DFT results

PBEsol run on Co₄FeSnZn₂ (space group P4/mmm) finished: net magnetization = 0.62 μB per atom
r²SCAN run on Rb2CuNiCl6 (space group P-3m1), +1% biaxial strain in the (0001) plane (remark: doubtful) finished: net magnetization = 0.30 μB per atom
PBEsol+SOC run on antifluorite Cl₆K₂Re (remark: not the ground state) finished: net magnetization = 0.32 μB per atom
LDA run on F₆MgV (space group Fm3̄m) finished: net magnetization = 0.12 μB per atom
HSE06 run on Al₃FeIr₄ (space group P4/mmm) finished: net magnetization = 0.63 μB per atom
r2SCAN+SOC run on CrRuTi₂ (space group Fm3̄m) finished: net magnetization = 0.44 μB per atom
PBEsol run on FePd₃ (space group P6₃/mmc) finished: net magnetization = 1.04 μB per atom [observed: FePd3 (Cu3Au type, Pm-3m): saturation moment per atom = 1 μB (approximate value)]
AM05 run on As₂CdCoMgO₈ (space group P1), +1.6% biaxial strain in (001), no Poisson relaxation finished: net magnetization = 0.23 μB per atom